Computed values

With RPBE//r2SCAN+rVV10, we obtain for the reaction HCl(g) → HCl(surface, split or whole) on amorphous SiO₂ with OH (rearranged, 0.7 HCl adsorbed per nm²) (simulation cell with a 1.45 nm² cross-section parallel to the surface) (remark: not checked against measurements; one patch of a glass that a learned potential made) a mean reaction energy (from zero up to this coverage) of -0.20 eV. Calculations on the reaction HF(g) → HF(surface, split or whole) on rearranged form of amorphous HfO2 with F, after adsorbing 1.7 HF per nm² (1.20 nm² cell) with rev-vdW-DF2//r2SCAN+rVV10 (remark: not checked against measurements; a rebuilt layer, which a real surface needn't reach; one patch of a glass that a learned potential made) yield a mean reaction energy (from zero up to this coverage) of -1.21 eV and a mean reaction energy (from 0.8 per nm² up to this coverage) of -1.33 eV. With RPBE//r2SCAN+rVV10, we obtain for the reaction 1/2 Cl2(g) → Cl(surface) on InP(110) surface carrying 8.2 adsorbed chlorine atoms per nm², with no adsorbates beforehand (simulation cell with a 1.47 nm² cross-section parallel to the surface) (remark: r2SCAN+rVV10 missed its lab check on metals; a rebuilt layer, which a real surface needn't reach) a mean reaction energy (from zero up to this coverage) of -1.34 eV and a mean reaction energy (from 5.4 per nm² up to this coverage) of -0.99 eV. With HSE06//r2SCAN+rVV10, we obtain for the reaction NH2(surface) + HCl(g) → Cl(surface) + NH3(g) on AlN(0001), with NH2 on three in four of the top Al atoms and NH3 on the rest, after replacing 6.0 NH2 per nm² by Cl (1.00 nm² cell) (remark: not checked against measurements; a rebuilt layer, which a real surface needn't reach; the polar slab has an unscreened field) a mean reaction energy (from zero up to this coverage) of -0.92 eV and a mean reaction energy (from 3.0 per nm² up to this coverage) of -0.84 eV. With RPBE//r2SCAN+rVV10, we obtain for the reaction HF(g) → F(surface) + 1/2 H2(g) on initially bare Al(100), after adsorbing 9.4 F per nm² (1.27 nm² cell) (remark: r2SCAN+rVV10 missed its lab check; a rebuilt layer, which a real surface needn't reach) a mean reaction energy (from zero up to this coverage) of -1.51 eV. Calculations on the reaction O(surface) + 2 HF(g) → 2 F(surface) + H2O(g) on rearranged form of fluorinated β-Ga2O3(010), with terminal F and bridging F, after replacing 0.7 O per nm² by 2 F each (simulation cell with a 1.37 nm² cross-section parallel to the surface) with r2SCAN+rVV10 (remark: not checked against measurements) yield a mean reaction energy (from zero up to this coverage) of -0.86 eV. With r2SCAN+rVV10, we obtain for the reaction 1/2 Br2(g) → Br(surface) on initially bare Si0.5Ge0.5(100), with buckled dimers (p(2×2)), after adsorbing 6.5 Br per nm² (1.23 nm² cell) (remark: this method missed its lab check on metals; one random arrangement of the alloy) a mean reaction energy (from zero up to this coverage) of -2.20 eV and a mean reaction energy (from 4.9 per nm² up to this coverage) of -2.18 eV. With RPBE//r2SCAN+rVV10, we obtain for the reaction HCl(g) → Cl(surface) + 1/2 H2(g) on initially unpassivated palladium (110) surface with chlorine adsorbed to an areal density of 18.7 atoms/nm² (simulation cell with a 0.86 nm² cross-section parallel to the surface) (remark: r2SCAN+rVV10 missed its lab check; a rebuilt layer, which a real surface needn't reach; its electronic state is in doubt; r2SCAN+rVV10's magnetism here may be an artefact) a mean reaction energy (from zero up to this coverage) of 0.14 eV. With r2SCAN+rVV10, we obtain for the reaction F(g) → F(surface) on (0001) surface of ruthenium with a quarter monolayer of oxygen in a (2×2) array of hcp hollows, following uptake of 15.9 fluorine atoms per square nanometer (simulation cell with a 1.01 nm² cross-section parallel to the surface) (remark: this method missed its lab check; a rebuilt layer, which a real surface needn't reach) a mean reaction energy (from zero up to this coverage) of -3.48 eV. Calculations on the reaction OH(surface) + HCl(g) → Cl(surface) + H2O(g) on hydroxylated α-Al2O3(0001), with 15.3 bridging OH per nm², after replacing 15.3 OH per nm² by Cl (1.37 nm² cell) with r2SCAN+rVV10 (remark: not checked against measurements; a rebuilt layer, which a real surface needn't reach) yield a mean reaction energy (from zero up to this coverage) of 0.61 eV and a mean reaction energy (from 10.2 per nm² up to this coverage) of 0.94 eV. With HSE06//r2SCAN+rVV10, we obtain for the reaction OH(surface) + HF(g) → F(surface) + H2O(g) on hydroxylated bixbyite In₂O₃(111) (3.4 bridging OH nm⁻²) after exchange of 0.6 OH nm⁻² for F (simulation cell with a 1.78 nm² cross-section parallel to the surface) (remark: not checked against measurements) a mean reaction energy (from zero up to this coverage) of -0.44 eV. Calculations on the reaction I(g) → I(surface) on initially unpassivated silver (111) surface with iodine adsorbed to an areal density of 10.4 atoms/nm² (simulation cell with a 0.86 nm² cross-section parallel to the surface) with rev-vdW-DF2//r2SCAN+rVV10 (remark: r2SCAN+rVV10 missed its lab check; a rebuilt layer, which a real surface needn't reach) yield a mean reaction energy (from zero up to this coverage) of -2.12 eV. Calculations on the reaction Cl(g) → Cl(surface) on Cl adsorbed on clean Si(100)-p(2×2) with tilted dimers, 3.4 atoms/nm² (simulation cell with a 1.18 nm² cross-section parallel to the surface) with rev-vdW-DF2//r2SCAN+rVV10 (remark: r2SCAN+rVV10 missed its lab check on metals) yield a mean reaction energy (from zero up to this coverage) of -4.01 eV. With rev-vdW-DF2//r2SCAN+rVV10, we obtain for the reaction H2S(g) → S(surface) + H2(g) on initially unpassivated copper (111) surface with sulfur adsorbed to an areal density of 4.6 atoms/nm² (simulation cell with a 0.66 nm² cross-section parallel to the surface) (remark: r2SCAN+rVV10 missed its lab check) a mean reaction energy (from zero up to this coverage) of -1.21 eV. With RPBE//r2SCAN+rVV10, we obtain for the reaction NH2(surface) + 1/2 Cl2(g) → Cl(surface) + 1/2 N2(g) + H2(g) on β-Si₃N₄(0001) with 6.0 NH₂ and 6.0 NH per nm², after replacing 0.7 NH₂ per nm² by Cl (simulation cell with a 1.50 nm² cross-section parallel to the surface) (remark: not checked against measurements) a mean reaction energy (from zero up to this coverage) of -0.59 eV. With RPBE//r2SCAN+rVV10, we obtain for the reaction OH(surface) + HF(g) → F(surface) + H2O(g) on hydroxylated anatase TiO₂ (001) slab, 4.7 terminal OH per nm², 3.1 OH per nm² replaced by F (simulation cell with a 1.28 nm² cross-section parallel to the surface) (remark: not checked against measurements; a rebuilt layer, which a real surface needn't reach) a mean reaction energy (from zero up to this coverage) of -0.51 eV and a mean reaction energy (from 1.6 per nm² up to this coverage) of -0.46 eV. Calculations on the reaction OH(surface) + 1/2 F2(g) → F(surface) + 1/2 O2(g) + 1/2 H2(g) on hydroxylated wurtzite ZnO(0001) with 5.6 bridging OH per nm², after replacing 0.9 OH per nm² by F (simulation cell with a 1.08 nm² cross-section parallel to the surface) with r2SCAN+rVV10 (remark: not checked against measurements; the polar slab has an unscreened field) yield a mean reaction energy (from zero up to this coverage) of -0.78 eV. With r2SCAN+rVV10, we obtain for the reaction 1/2 O2(g) → O(surface) on monolayer MoS2, after adsorbing 11.5 O per nm² (1.40 nm² cell) (remark: not checked against measurements; a rebuilt layer, which a real surface needn't reach) a mean reaction energy (from zero up to this coverage) of -1.23 eV and a mean reaction energy (from 8.6 per nm² up to this coverage) of -1.32 eV. Calculations on the reaction Cl(g) → Cl(surface) on GaAs(110) surface carrying 5.9 adsorbed chlorine atoms per nm², with no adsorbates beforehand (simulation cell with a 1.35 nm² cross-section parallel to the surface) with HSE06//r2SCAN+rVV10 (remark: r2SCAN+rVV10 missed its lab check on metals; a rebuilt layer, which a real surface needn't reach) yield a mean reaction energy (from zero up to this coverage) of -3.08 eV. Calculations on the reaction O(surface) + 1/2 S2(g) → S(surface) + 1/2 O2(g) on initially bare monoclinic ZrO2(-111), after replacing 10.5 O per nm² by S (1.33 nm² cell) with r2SCAN+rVV10 (remark: not checked against measurements; a rebuilt layer, which a real surface needn't reach) yield a mean reaction energy (from zero up to this coverage) of 2.14 eV. With r2SCAN+rVV10, we obtain for the reaction 1/2 N2(g) → N(surface) on initially unpassivated iridium (111) surface with nitrogen adsorbed to an areal density of 7.9 atoms/nm² (simulation cell with a 0.76 nm² cross-section parallel to the surface) (remark: this method missed its lab check) a mean reaction energy (from zero up to this coverage) of 0.10 eV and a mean reaction energy (from 5.2 per nm² up to this coverage) of 0.71 eV. With r2SCAN+rVV10, we obtain for the reaction H2O(g) → O(surface) + H2(g) on initially unpassivated tungsten (110) surface with oxygen adsorbed to an areal density of 4.7 atoms/nm² (simulation cell with a 0.85 nm² cross-section parallel to the surface) (remark: this method missed its lab check) a mean reaction energy (from zero up to this coverage) of -2.05 eV. With RPBE//r2SCAN+rVV10, we obtain for the reaction HF(g) → HF(surface, split or whole) on hydroxylated MgO(111) surface (13.1 bridging OH per nm²) after adsorption of 4.4 HF per nm² (simulation cell with a 0.92 nm² cross-section parallel to the surface) (remark: not checked against measurements; a rebuilt layer, which a real surface needn't reach) a mean reaction energy (from zero up to this coverage) of -1.28 eV and a mean reaction energy (from 2.2 per nm² up to this coverage) of -1.28 eV. With RPBE//r2SCAN+rVV10, we obtain for the reaction HF(g) → F(surface) + 1/2 H2(g) on TiN(111), with a full layer of O in the places of the next N, after adsorbing 12.9 F per nm² (simulation cell with a 0.93 nm² cross-section parallel to the surface) (remark: not checked against measurements; a rebuilt layer, which a real surface needn't reach) a mean reaction energy (from zero up to this coverage) of -0.56 eV.